Computed values

compound, symmetry, system, method, remark, residual resistivity of one spin channel alone (spin parallel to the starting moments) [μΩ cm], residual resistivity of one spin channel alone (spin antiparallel to the starting moments) [μΩ cm]
Co₂Si (dicobalt silicide), "Pnma, #62", "vacancies created by randomly removing Co atoms, 6.2 per 100 lattice sites, or 9% of the Co sites, begun with parallel moments, atoms at rest, averaged over directions", LDA + Kubo-Greenwood on PBEsol geometries, "may be somewhat high, as the method gives the perfect crystal a resistivity too; unreliable and perhaps mostly an artifact, as the method gives even the perfect crystal a sizable resistivity; the host has few or slow carriers, so it may be off severalfold; any ferromagnetism of this host is weak, and may not be real", 260, 270